Task: estimate the r2SCAN meta-GGA result for Sr3Sc(BO3)3 (R-3, no. 148).
Answer: position of the strongest Raman peak 324 cm^-1, percentage contribution of the strongest mode to the total integrated Raman intensity 22, scattering efficiency of the strongest Raman line 29 ×10⁻⁹ per cm per sr, Raman efficiency summed over all modes 130 ×10⁻⁹ per cm per sr and average electronic permittivity εel 3.15

Q: What does r2SCAN+rVV10 and r2SCAN give for PS3F (Pc, no. 7)?
A: The position of the strongest Raman peak is 58 cm^-1, the percentage contribution of the strongest mode to the total integrated Raman intensity is 20, the scattering efficiency of the strongest Raman line is 1100 ×10⁻⁹ per cm per sr, the Raman efficiency summed over all modes is 5700 ×10⁻⁹ per cm per sr and the average electronic permittivity εel is 3.93.

Task: estimate the r2SCAN meta-GGA result for CaY2S4 (Pnma, no. 62).
Answer: position of the strongest Raman peak 315 cm^-1, percentage contribution of the strongest mode to the total integrated Raman intensity 20, scattering efficiency of the strongest Raman line 150 ×10⁻⁹ per cm per sr, Raman efficiency summed over all modes 730 ×10⁻⁹ per cm per sr and average electronic permittivity εel 5.54

Q: What does r2SCAN meta-GGA give for NbO(PO4) (Pna21)?
A: The position of the strongest Raman peak is 1026 cm^-1, the percentage contribution of the strongest mode to the total integrated Raman intensity is 13, the scattering efficiency of the strongest Raman line is 180 ×10⁻⁹ per cm per sr, the Raman efficiency summed over all modes is 1400 ×10⁻⁹ per cm per sr and the average electronic permittivity εel is 3.85.

Task: estimate the r2SCAN meta-GGA result for TiPtSi (F-43m, no. 216).
Answer: position of the strongest Raman peak 294 cm^-1, percentage contribution of the strongest mode to the total integrated Raman intensity 81, scattering efficiency of the strongest Raman line 7200 ×10⁻⁹ per cm per sr, Raman efficiency summed over all modes 8900 ×10⁻⁹ per cm per sr and average electronic permittivity εel 16.27

Q: What does r2SCAN+rVV10 and r2SCAN give for AgIn5Se4S4 (P-42m, no. 111)?
A: The position of the strongest Raman peak is 204 cm^-1, the percentage contribution of the strongest mode to the total integrated Raman intensity is 56, the scattering efficiency of the strongest Raman line is 6600 ×10⁻⁹ per cm per sr, the Raman efficiency summed over all modes is 12000 ×10⁻⁹ per cm per sr and the average electronic permittivity εel is 6.58.

Q: What does r2SCAN+rVV10 and r2SCAN give for ordered Ga0.25Al0.75Sb (P-43m, no. 215)?
A: The position of the strongest Raman peak is 207 cm^-1, the percentage contribution of the strongest mode to the total integrated Raman intensity is 32, the scattering efficiency of the strongest Raman line is 2100 ×10⁻⁹ per cm per sr, the Raman efficiency summed over all modes is 6600 ×10⁻⁹ per cm per sr and the average electronic permittivity εel is 11.19.

Task: estimate the r2SCAN meta-GGA result for Rb4CdV5O15Cl (P4, no. 75).
Answer: position of the strongest Raman peak 966 cm^-1, percentage contribution of the strongest mode to the total integrated Raman intensity 15, scattering efficiency of the strongest Raman line 140 ×10⁻⁹ per cm per sr, Raman efficiency summed over all modes 980 ×10⁻⁹ per cm per sr and average electronic permittivity εel 3.30

Task: estimate the r2SCAN meta-GGA result for In2AlF9 (P321, no. 150).
Answer: position of the strongest Raman peak 65 cm^-1, percentage contribution of the strongest mode to the total integrated Raman intensity 60, scattering efficiency of the strongest Raman line 13 ×10⁻⁹ per cm per sr, Raman efficiency summed over all modes 22 ×10⁻⁹ per cm per sr and average electronic permittivity εel 1.97

Task: estimate the r2SCAN meta-GGA result for Cs2CrO4 (cesium chromate) (Pnma, no. 62).
Answer: position of the strongest Raman peak 899 cm^-1, percentage contribution of the strongest mode to the total integrated Raman intensity 17, scattering efficiency of the strongest Raman line 74 ×10⁻⁹ per cm per sr, Raman efficiency summed over all modes 420 ×10⁻⁹ per cm per sr and average electronic permittivity εel 2.81

Q: What does r2SCAN meta-GGA give for SiN2 (Pa-3, no. 205)?
A: The position of the strongest Raman peak is 1019 cm^-1, the percentage contribution of the strongest mode to the total integrated Raman intensity is 63, the scattering efficiency of the strongest Raman line is 160 ×10⁻⁹ per cm per sr, the Raman efficiency summed over all modes is 250 ×10⁻⁹ per cm per sr and the average electronic permittivity εel is 5.20.

Task: estimate the r2SCAN meta-GGA result for cubic yttria (Ia-3, no. 206).
Answer: position of the strongest Raman peak 375 cm^-1, percentage contribution of the strongest mode to the total integrated Raman intensity 69, scattering efficiency of the strongest Raman line 140 ×10⁻⁹ per cm per sr, Raman efficiency summed over all modes 200 ×10⁻⁹ per cm per sr and average electronic permittivity εel 3.75
In the lab, it shows an electronic permittivity of 3.64.

Task: estimate the r2SCAN meta-GGA result for Ca5(BO3)3F (Cm, no. 8).
Answer: position of the strongest Raman peak 943 cm^-1, percentage contribution of the strongest mode to the total integrated Raman intensity 13, scattering efficiency of the strongest Raman line 9.0 ×10⁻⁹ per cm per sr, Raman efficiency summed over all modes 67 ×10⁻⁹ per cm per sr and average electronic permittivity εel 2.79

Task: estimate the r2SCAN meta-GGA result for Ho3CuSiS7 (P6_3, no. 173).
Answer: position of the strongest Raman peak 402 cm^-1, percentage contribution of the strongest mode to the total integrated Raman intensity 33, scattering efficiency of the strongest Raman line 490 ×10⁻⁹ per cm per sr, Raman efficiency summed over all modes 1500 ×10⁻⁹ per cm per sr and average electronic permittivity εel 6.90

Q: What does r2SCAN+rVV10 and r2SCAN give for ZnInGaTe3S (P1)?
A: The position of the strongest Raman peak is 100 cm^-1, the percentage contribution of the strongest mode to the total integrated Raman intensity is 31, the scattering efficiency of the strongest Raman line is 5700 ×10⁻⁹ per cm per sr, the Raman efficiency summed over all modes is 18000 ×10⁻⁹ per cm per sr and the average electronic permittivity εel is 8.03.

Q: What does r2SCAN meta-GGA give for Na2Mo3Te3O16 (C2, no. 5)?
A: The position of the strongest Raman peak is 215 cm^-1, the percentage contribution of the strongest mode to the total integrated Raman intensity is 8, the scattering efficiency of the strongest Raman line is 360 ×10⁻⁹ per cm per sr, the Raman efficiency summed over all modes is 4300 ×10⁻⁹ per cm per sr and the average electronic permittivity εel is 4.19.

Task: estimate the r2SCAN+rVV10 and r2SCAN result for InSbSe3 (Cmc2_1, no. 36).
Answer: position of the strongest Raman peak 105 cm^-1, percentage contribution of the strongest mode to the total integrated Raman intensity 18, scattering efficiency of the strongest Raman line 16000 ×10⁻⁹ per cm per sr, Raman efficiency summed over all modes 90000 ×10⁻⁹ per cm per sr and average electronic permittivity εel 11.84

Task: estimate the r2SCAN meta-GGA result for pyrargyrite (silver thioantimonite) (R3c, no. 161).
Answer: position of the strongest Raman peak 319 cm^-1, percentage contribution of the strongest mode to the total integrated Raman intensity 34, scattering efficiency of the strongest Raman line 4700 ×10⁻⁹ per cm per sr, Raman efficiency summed over all modes 14000 ×10⁻⁹ per cm per sr and average electronic permittivity εel 7.90

Task: estimate the r2SCAN+rVV10 and r2SCAN result for HfZrSeS5 (Pm, no. 6).
Answer: position of the strongest Raman peak 415 cm^-1, percentage contribution of the strongest mode to the total integrated Raman intensity 51, scattering efficiency of the strongest Raman line 13000 ×10⁻⁹ per cm per sr, Raman efficiency summed over all modes 25000 ×10⁻⁹ per cm per sr and average electronic permittivity εel 7.37

Task: estimate the r2SCAN meta-GGA result for YRh3B2 (P6/mmm, no. 191).
Answer: position of the strongest Raman peak 495 cm^-1

Task: estimate the r2SCAN meta-GGA result for alpha-yttrium pyrosilicate (P-1, no. 2).
Answer: position of the strongest Raman peak 384 cm^-1, percentage contribution of the strongest mode to the total integrated Raman intensity 6, scattering efficiency of the strongest Raman line 9.7 ×10⁻⁹ per cm per sr, Raman efficiency summed over all modes 160 ×10⁻⁹ per cm per sr and average electronic permittivity εel 3.29

Task: estimate the r2SCAN meta-GGA result for MgIn2GeN4 (I-42m).
Answer: position of the strongest Raman peak 515 cm^-1, percentage contribution of the strongest mode to the total integrated Raman intensity 45, scattering efficiency of the strongest Raman line 330 ×10⁻⁹ per cm per sr, Raman efficiency summed over all modes 750 ×10⁻⁹ per cm per sr and average electronic permittivity εel 6.08

Task: estimate the r2SCAN meta-GGA result for Ba2VN3 (Cmce, no. 64).
Answer: position of the strongest Raman peak 813 cm^-1, percentage contribution of the strongest mode to the total integrated Raman intensity 19, scattering efficiency of the strongest Raman line 850 ×10⁻⁹ per cm per sr, Raman efficiency summed over all modes 4600 ×10⁻⁹ per cm per sr and average electronic permittivity εel 6.43

Q: What does r2SCAN meta-GGA give for Al7BN8 (Cm, no. 8)?
A: The position of the strongest Raman peak is 424 cm^-1, the percentage contribution of the strongest mode to the total integrated Raman intensity is 13, the scattering efficiency of the strongest Raman line is 36 ×10⁻⁹ per cm per sr, the Raman efficiency summed over all modes is 270 ×10⁻⁹ per cm per sr and the average electronic permittivity εel is 4.34.